Within HSE, the (100) face of Ga4NAs2Sb (#121) (5.5 Å thin film) is found to have a WF of 4.76 eV.

Within SOGGA, the (10-11) surface of Cu2SnP2 (P-3m1) (5.9 Å film) is found to have a WF of 4.65 eV.

The (101) face of Nb2MoGa2 (#127) (10.9 Å thin film) was studied in BEEF-vdW, where its WF equals 4.19 eV.

The (10-10) face of MgCu5 (#155) (7.8 Å thin film) was studied in GGA-PBEsol, where its WF equals 4.13 eV.

Within HSE, the (11-20) face of ZrNiSi (#186) (8.0 Å thin film) is found to have a WF of 3.97 eV.

Within HSE, the (110) surface of Zr4FeCu3 (P4/mmm) (11.3 Å film) (remark: doubtful) is found to have a WF of 3.74 eV.

The (110) face of TiNbMoAl (#99) (4.6 Å thin film) was studied in v2-sregTM, where its WF equals 4.81 eV.

Within HSE, the (100) face of Y2Au2Bi (#127) (11.8 Å thin film) is found to have a WF of 3.61 eV.

Within vdW-DF-cx, a two-dimensional (2D) nanosheet of TaSn2S4Se2 (#8) (1 monolayer) is found to have a WF of 5.62 eV.

The (110) face of ScMnRh2 (#225) (4.4 Å thin film) was studied in HSE (remark: doubtful), where its WF equals 3.87 eV.

Within r²SCAN, the (100) face of Ti5ZnGa2 (#139) (9.9 Å thin film) is found to have a WF of 3.99 eV.

Within HSE, a (001) film of LaSn (about 13 Å thick, with Eu for the outermost La) is found to have a WF of 3.36 eV.

The (001) face of Co5Se8 (#216) (4.8 Å thin film) was studied in HSE, where its WF equals 5.33 eV.

Within HSE, the (11-20) surface of Ti4N3 (R-3m) (4.5 Å film) is found to have a WF of 3.03 eV.

The (10-10) face of indium metal (In) (#176) (10.1 Å thin film) was studied in r²SCAN (remark: doubtful), where its WF equals 3.96 eV. As measured, In (I4/mmm) has a work function of 4.09 eV (polycrystal, photoelectric effect).

The (100) surface of Pt3In (I4/mmm) (6.1 Å film) was studied in MS-B86bl, where its WF equals 4.97 eV.

The (100) face of NbWGe2Si2 (#12) (16.3 Å thin film) was studied in r²SCAN, where its WF equals 4.31 eV.

The (001) face of dinickel boride (Ni2B) (#62) (12.5 Å thin film) was studied in LDA, where its WF equals 5.22 eV.

The (100) face of HfPtPdCu (#119) (4.0 Å thin film) was studied in HSE, where its WF equals 4.45 eV.

The (110) surface of TiNb (P4/nmm) (4.6 Å film) was studied in GGA-PBEsol, where its WF equals 4.46 eV.

The (100) face of ScNiCu (#63) (7.9 Å thin film) was studied in r2SCAN+rVV10, where its WF equals 4.10 eV.

The (10-10) face of Sc3PdAl3Si2 (#189) (11.4 Å thin film) was studied in HSE, where its WF equals 3.28 eV.

A film, in (10-10) orientation, of Mg6MnGa2 (≈14-Å-thick layer, indices in the ordered crystal's lattice basis) was studied in r²SCAN (remark: not the ground state), where its WF equals 3.91 eV.

Within r2SCAN+SOC, a two-dimensional (2D) nanosheet of Hf2TaSe6 is found to have a WF of 5.00 eV.